UV2O6 (P-31m)
functional: DFT-PBEsol
remark: doubtful
average DOS within approximately ±0.2 eV of the Fermi level: 0.850 states/eV per atom
spin polarisation near the Fermi level: 99.53 %